Calculated properties

[HSE06 hybrid DFT] Y3CuO6 (yttrium copper oxide) (P-1), (110) slab, terminated by O over O and Y, from the bulk band edges: valence band maximum below the vacuum level = 6.68 eV